P2TeO4F6 [Fdd2] by r²SCAN -> formation energy -2.3 eV per atom
Rh2FeGa [Fm-3m] by PBE -> formation energy -0.4 eV per atom
CaB2O4 [P21], no spin by r2SCAN+U -> formation energy -3.0 eV per atom [expt.: CaB2O4 (Pbcn): formation enthalpy = -2031 kJ/mol, or -3.0071 eV/atom (298 K)]
Ba9Sr40Zn26 [P2/m] by r²SCAN -> formation energy -0.1 eV per atom
Cs2ThBr6 [P-3m1] by r2SCAN+rVV10 -> formation energy -2.1 eV per atom
Li2NiAl2O5 [Cm] by r²SCAN -> formation energy -2.5 eV per atom
Eu2BN2Br [R-3m] by r²SCAN -> formation energy -1.6 eV per atom
Y4Fe3IrSi4 [P-4m2] by r²SCAN -> formation energy -0.7 eV per atom
MnCo2B [Cmcm] by r²SCAN -> formation energy -0.3 eV per atom
LiGeBO4 [I-4] by PBEsol -> formation energy -2.2 eV per atom
Y4Rh4Si7 [Cm] by r²SCAN -> formation energy -1.0 eV per atom
CsMn2O3 [C2221] by r2SCAN+U -> formation energy -1.7 eV per atom